Simulation summary

r²SCAN+rVV10 predicts that the reaction [CH3O]* + Ru(tmm)(CO)3 → [CH3O]Ru(tmm)(CO)2* + CO (Ru(tmm)(CO)3 = tricarbonyl(trimethylenemethane)ruthenium) at a full inhibitor layer of trimethoxy(phenyl)silane (bound by SiPh(OMe)3 → SiC8H11O2* + CH3O*; 1.1 per nm²) on clean TiN(100) (lateral cell area: 1.78 nm²) (remark: not checked against measurements) has an adsorbed-product state energy with respect to the isolated reactants of -0.02 eV and an overall reaction energy, separated reactants to separated products of 0.64 eV.
transition-state theory on HSE06-D3(BJ)//r²SCAN+rVV10 gives the reaction O-H* + MoO2Cl2 → O-MoO2Cl* + HCl at a full inhibitor layer of (dimethylamino)dimethyl(octyl)silane (bound by SiMe2(nOct)(NMe2) + H* → SiC10H23* + C2H7N; 2.7 per nm²), less one molecule per cell, on amorphous Al2O3 with 7.2 OH per nm² (1.11 nm² cell, gas at 10 Pa) (remark: not checked against measurements; from a constrained structure, not a true saddle; one patch of a glass that a learned potential made; the separated products may be too high; the slab has a lower form; the top may be a constrained point on the way into the layer; with estimated vibrations) a log10 of the site-normalized net reaction rate in s⁻¹ at 250 °C, with competing channels neglected of 3.0, a log10 of the site-normalized net reaction rate in s⁻¹ at 400 °C, with competing channels neglected of 2.0 and a log10 of the site-normalized net reaction rate in s⁻¹ at 550 °C, with competing channels neglected of 1.2.
r²SCAN+rVV10 predicts that HfCl4 adsorbed on (110)-oriented silicon terminated with one hydrogen per topmost surface atom (lateral cell area: 1.25 nm²) (remark: not checked against measurements) has a ΔE_ads for the molecularly adsorbed state (negative = stable) of -0.37 eV.
transition-state theory on ωB97M-V//r²SCAN+rVV10 gives the reaction [C4H9O3P]H* + HfCl4 → [C4H9O3P]HfCl3* + HCl at a full inhibitor layer of butylphosphonic acid (bound by BuPO3H2 + OH* → PC4H10O3* + H2O; 1.4 per nm²), less one molecule per cell, on amorphous WO3 with 4.1 OH per nm² (a model of tungsten's native oxide) (1.46 nm² cell, gas at 10 Pa) (remark: not checked against measurements; one patch of a glass that a learned potential made; with estimated vibrations) a log10 of the site-normalized net reaction rate in s⁻¹ at 150 °C, with competing channels neglected of 4.2, a log10 of the site-normalized net reaction rate in s⁻¹ at 250 °C, with competing channels neglected of 4.1 and a log10 of the site-normalized net reaction rate in s⁻¹ at 350 °C, with competing channels neglected of 4.1.
ωB97M-V//r²SCAN+rVV10 predicts that the reaction Ru(tmm)(CO)3 → Ru(tmm)(CO)2* + CO (Ru(tmm)(CO)3 = tricarbonyl(trimethylenemethane)ruthenium) at a full inhibitor layer of aniline (bound by aniline → aniline*; 3.3 per nm²) on amorphous HfO2 with 6.7 × 10¹⁴ F atoms/cm² (lateral cell area: 1.19 nm²) (remark: not checked against measurements; one patch of a glass that a learned potential made; the slab has a lower form) has an adsorbed-product state energy with respect to the isolated reactants of 0.96 eV and an overall reaction energy, separated reactants to separated products of 1.14 eV.
optB88-vdW//r²SCAN+rVV10 gives the reaction O-H* + MoO2(acac)2 → O-MoO2(acac)* + Hacac (MoO2(acac)2 = bis(acetylacetonato)dioxomolybdenum) on hydroxylated m-ZrO2(-111), bridging OH coverage 4.5 nm⁻² (lateral cell area: 1.33 nm²) (remark: r2SCAN+rVV10 missed its lab check on barriers) a TS energy relative to separated reactants of -1.19 eV.
transition-state theory on optB88-vdW//r²SCAN+rVV10 predicts that MoO2Br2 adsorbed on a full inhibitor layer of bis(dimethylamino)dimethylsilane (bound by SiMe2(NMe2)2 → SiC4H12N* + C2H6N*; 1.3 per nm²), less one molecule per cell, on clean W(110) (lateral cell area: 1.48 nm²) (remark: not checked against measurements; with estimated vibrations) has an activation energy for molecular desorption from the Arrhenius equation at 400 °C of 3.97 eV, a log10(k_des/s⁻¹) for molecular desorption at 250 °C of -19.1, a log10(k_des/s⁻¹) for molecular desorption at 400 °C of -10.6 and a log10(k_des/s⁻¹) for molecular desorption at 550 °C of -5.2.
optB88-vdW//r²SCAN+rVV10 gives trihydrido(trimethylamine)aluminium adsorbed on a full inhibitor layer of (dimethylamino)trimethylsilane (bound by SiMe3(NMe2) → SiC5H14N* + ½ H2; 1.9 per nm²), less one molecule per cell, on clean Ru(0001) (lateral cell area: 1.57 nm²) (remark: not checked against measurements) a ΔE_ads for the molecularly adsorbed state (negative = stable) of -3.42 eV.
r²SCAN+rVV10 predicts that the reaction Ru(PhEt)(Et-chd) → Ru(PhEt)* + Et-chd (Ru(PhEt)(Et-chd) = (1-ethyl-1,4-cyclohexadiene)(ethylbenzene)ruthenium) on amorphous Si3N4 slab terminated by F (4.3 per nm²) and NH (4.3 per nm²) (lateral cell area: 1.16 nm²) (remark: this method missed its lab check on barriers; a higher saddle may lie on the way; a lower path may exist; an approximate top, which may be no true saddle; its edge-sharing tetrahedra may be unusually reactive; one patch of a glass that a learned potential made; the slab has a lower form) has a TS energy relative to separated reactants of 1.09 eV.
optB88-vdW//r²SCAN+rVV10 gives the reaction [C4H9S]* + CoCp(CO)2 → [C4H9S]Co(C5H5)(CO)* + CO (CoCp(CO)2 = dicarbonyl(cyclopentadienyl)cobalt) at a full inhibitor layer of butanethiol (bound by BuSH → C4H9S* + ½ H2; 6.1 per nm²), less one molecule per cell, on clean Cu(111) (lateral cell area: 1.48 nm²) (remark: not checked against measurements) an adsorbed-product state energy with respect to the isolated reactants of 1.38 eV and an overall reaction energy, separated reactants to separated products of 1.23 eV.
rev-vdW-DF2//r²SCAN+rVV10 gives the reaction Al(iBu)3 → C12H26Al* + H* (by C-H scission; Al(iBu)3 = triisobutylaluminium) at a full inhibitor layer of butanethiol (bound by BuSH → C4H9S* + ½ H2; 5.9 per nm²) on clean Mo(110) (lateral cell area: 1.54 nm²) (remark: not checked against measurements; from a constrained structure, not a true saddle; the inhibitors move aside, over an unknown barrier) a TS energy relative to separated reactants of 3.05 eV, an energy barrier with respect to the adsorbed state of 3.68 eV and a change in transition-state energy due to the inhibitor (inhibited − uninhibited, most favorable site on each) of 5.18 eV.
transition-state theory on optB88-vdW//r²SCAN+rVV10 predicts that the reaction O-[C10H23Si]* + HfCp(NMe2)3 → O-Hf(C5H5)(NMe2)2* + [C10H23Si]NMe2 (HfCp(NMe2)3 = (cyclopentadienyl)tris(dimethylamido)hafnium) at a full inhibitor layer of (dimethylamino)dimethyl(octyl)silane (bound by SiMe2(nOct)(NMe2) + H* → SiC10H23* + C2H7N; 2.8 per nm²) on amorphous SiO2 with 4.1 OH per 100 Å² of surface (1.45 nm² periodic slab, gas held at 10 Pa) (remark: not checked against measurements; a higher saddle may lie on the way; an unconfirmed saddle; one patch of a glass that a learned potential made; the slab has a lower form; with estimated vibrations) has an Arrhenius activation energy of the reaction from the adsorbed state at 250 °C of 3.90 eV, a log10 of the surface reaction rate constant relative to the adsorbed state, k in s⁻¹, T = 250 °C of -27.3 and a log10 of the fraction of impinging molecules that react at 250 °C of -33.6.